Calculated properties

- gas-phase dissociative electron attachment e⁻ + B(NMe3) → B⁻ + NMe3: CCSD(T)//ωB97X-D3(BJ) (remark: not checked against measurements) thermodynamic energy threshold E_thr at 0 K 0.66 eV
- neutral loss of NH₃ on electron ionization of gaseous GaH₂(NH₃) (products: GaH₂⁺ + NH₃ + 2 e⁻): r²SCAN-D4//ωB97X-D3(BJ) (remark: not checked against measurements) thermodynamic energy threshold E_thr at 0 K 7.92 eV
- gas-phase dissociative ionization e⁻ + RuMe(CO) → RuMe⁺ + CO + 2 e⁻: CCSD(T)//ωB97X-D3(BJ) (remark: not checked against measurements; a large triples correction; a ground state's spin is unsure) thermodynamic energy threshold E_thr at 0 K 9.49 eV
- gas-phase dissociative ionization e⁻ + Zr(NMe2)3 → Zr(NMe2)2⁺ + NMe2 + 2 e⁻: r²SCAN-D4//ωB97X-D3(BJ) (remark: not checked against measurements) thermodynamic energy threshold E_thr at 0 K 9.14 eV
- the gas-phase ion-pair formation e⁻ + SiF3Br → SiF2Br⁺ + F⁻ + e⁻: ωB97M-V//ωB97X-D3(BJ) (remark: not checked against measurements) thermodynamic energy threshold E_thr at 0 K 11.79 eV
- gas-phase dissociative electron attachment e⁻ + InBr3(NCMe) → InBr2(NCMe) + Br⁻, NCMe: acetonitrile: B2GP-PLYP-D3(BJ)//ωB97X-D3(BJ) (remark: not checked against measurements) thermodynamic energy threshold E_thr at 0 K 0.20 eV
- the gas-phase dissociative electron attachment e⁻ + WPhF5 → WF5 + Ph⁻: B2GP-PLYP-D3(BJ)//ωB97X-D3(BJ) (remark: not checked against measurements) thermodynamic energy threshold E_thr at 0 K 1.62 eV
- gas-phase dissociative ionization e⁻ + PH(NMe2) → PH⁺ + NMe2 + 2 e⁻: PBE0-D3(BJ)//ωB97X-D3(BJ) (remark: not checked against measurements) thermodynamic energy threshold E_thr at 0 K 13.13 eV
- electron-impact ion-pair formation from gas-phase YFCl₂ giving YFCl⁺ and Cl⁻: ωB97M-V//ωB97X-D3(BJ) (remark: not checked against measurements) thermodynamic energy threshold E_thr at 0 K 8.24 eV
- the gas-phase dissociative electron attachment e⁻ + RuH2F → RuHF⁻ + H: CCSD(T)//ωB97X-D3(BJ) (remark: not checked against measurements; a species has a lower, rearranged form) thermodynamic energy threshold E_thr at 0 K 0.38 eV
- electron-impact ion-pair formation from gas-phase PtCl₄ giving PtCl₃⁺ and Cl⁻: ωB97M-V//ωB97X-D3(BJ) (remark: not checked against measurements) thermodynamic energy threshold E_thr at 0 K 8.13 eV
- electron-attachment-induced cleavage of vapor-phase AsO(OH) into neutral As(OH) and the atomic oxygen anion: ωB97M-V//ωB97X-D3(BJ) (remark: not checked against measurements) thermodynamic energy threshold E_thr at 0 K 4.09 eV
- gas-phase dissociative electron attachment e⁻ + Si(nPr)F3 → SiF3⁻ + nPr: CCSD(T)//ωB97X-D3(BJ) (remark: not checked against measurements) thermodynamic energy threshold E_thr at 0 K 1.84 eV
- gas-phase electron-impact dissociative ionization TiI + e⁻ → Ti⁺ + I + 2e⁻: B2GP-PLYP-D3(BJ)//ωB97X-D3(BJ) (remark: not checked against measurements; includes a large, rough spin-orbit shift) thermodynamic energy threshold E_thr at 0 K 9.74 eV
- the gas-phase dissociative ionization e⁻ + PbCl2 → PbCl⁺ + Cl + 2 e⁻: CCSD(T)//ωB97X-D3(BJ) (remark: not checked against measurements) thermodynamic energy threshold E_thr at 0 K 10.77 eV
- gas-phase dissociative electron attachment e⁻ + InCpCl2 → InCpCl⁻ (rearranged) + Cl: r²SCAN-D4//ωB97X-D3(BJ) (remark: not checked against measurements) thermodynamic energy threshold E_thr at 0 K 0.70 eV